Computed values

[harmonic transition-state theory on optB88-vdW//rev-vdW-DF2] reaction TiI4* + SiI3* → TiI3* + SiI4* on Si-terminated C49-TiSi2(021) (axes a < c < b) (remark: the same calculation in rev-vdW-DF2 missed its lab check on barriers; the surface itself rearranges; an adsorbate has partly split; close to its periodic image, so may depend on the cell's size; further bonds break past the saddle): log10 of the forward rate constant in s⁻¹ at 200 °C, per site at unit coverages = 1.3, log10 of the forward rate constant in s⁻¹ at 300 °C, per site at unit coverages = 3.5, log10 of the forward rate constant in s⁻¹ at 400 °C, per site at unit coverages = 5.0
[harmonic transition-state theory on RPBE//rev-vdW-DF2] elementary step SiH3CH3* → CH3* + SiH3* over silicon-terminated ZrSi2(021) indexed with c < a < b (remark: the reactant is unbound in this method, so this means little): log10(k1/s⁻¹), forward step, T = 200 °C = 0.1, log10(k1/s⁻¹), forward step, T = 300 °C = 2.1, log10(k1/s⁻¹), forward step, T = 400 °C = 3.5
[harmonic transition-state theory on rev-vdW-DF2] the reaction SiHN(CH3)2* → SiN(CH3)2* + H* on Si-terminated TaSi2(10-12) (remark: this method missed its lab check on barriers): log10(k1/s⁻¹), forward step, T = 200 °C = 12.7, log10(k1/s⁻¹), forward step, T = 300 °C = 13.0, log10(k1/s⁻¹), forward step, T = 400 °C = 13.1, base-10 logarithm of the per-site reverse rate constant in s⁻¹ at 300 °C and unit coverages = 10.7
[harmonic transition-state theory on rev-vdW-DF2] the reaction H2* + I* → HI* + H* on Si-terminated tetragonal MoSi2(112) (remark: this method missed its lab check on barriers): log10 of the forward rate constant in s⁻¹ at 200 °C, per site at unit coverages = 1.0, log10 of the forward rate constant in s⁻¹ at 300 °C, per site at unit coverages = 2.4, log10 of the forward rate constant in s⁻¹ at 400 °C, per site at unit coverages = 3.4, base-10 logarithm of the per-site reverse rate constant in s⁻¹ at 300 °C and unit coverages = 11.8